First-principles data

When the (010) surface plane of cadmium telluride (CdTe) [Pbca, #61] (4.6 Å thick film) is calculated with r2SCAN, the ionisation energy is 5.86 eV. As measured, CdTe (F-43m) has an ionisation energy of 5.9 eV (photoemission threshold).